Computed values

Li4YGe2 [P42/mnm]
functional: r2SCAN, harmonic
maximum Γ-point phonon frequency ω_max (r²SCAN, no non-analytic term correction): 456 1/cm
lowest zone-center optical phonon frequency from r2SCAN (imaginary modes shown as negative): 70 1/cm
maximum phonon frequency (r2SCAN): 468 1/cm
lowest r2SCAN phonon frequency at zone-boundary points q = G/2 (negative if imaginary): 18 1/cm

LaIr3Ge2 [P6/mmm, no. 191]
functional: r2SCAN, harmonic
maximum Γ-point phonon frequency ω_max (r²SCAN, no non-analytic term correction): 266 1/cm
wavenumber of the largest imaginary mode at the r²SCAN level (written as negative, 0 if absent): -22 1/cm
lowest zone-center optical phonon frequency from r2SCAN (imaginary modes shown as negative): 47 1/cm
maximum phonon frequency (r2SCAN): 299 1/cm
lowest r2SCAN phonon frequency at zone-boundary points q = G/2 (negative if imaginary): -22 1/cm

Tb4PtZn3 [P4/mmm]
functional: r2SCAN, harmonic
maximum Γ-point phonon frequency ω_max (r²SCAN, no non-analytic term correction): 140 1/cm
wavenumber of the largest imaginary mode at the r²SCAN level (written as negative, 0 if absent): -13 1/cm
lowest zone-center optical phonon frequency from r2SCAN (imaginary modes shown as negative): 47 1/cm
maximum phonon frequency (r2SCAN): 150 1/cm
lowest r2SCAN phonon frequency at zone-boundary points q = G/2 (negative if imaginary): -13 1/cm